Simulation summary

- silicon (100) surface in the 2×1 reconstruction with one hydrogen atom bonded to each dimer atom, Cl atom (in Cl3Sn; bonded to Sn; one of 3 alike) of reacted SnCl4 (split into Cl3Sn (on Si) and Cl (on Si)), coverage = 0.85/nm2: r2SCAN on r2SCAN+rVV10 geometries (remark: other products may be lower) Bader atomic charge q(Cl) in the electronic ground state -0.56 e, final-state Bader charge of Cl, including the core-hole charge 0.09 e, screening electrons gained by the adsorbate with the core hole (Bader count, which overstates charge transfer) 0.32, range of initial-state Cl 2p3/2 core-level shifts among like atoms (max − min) 0.11 eV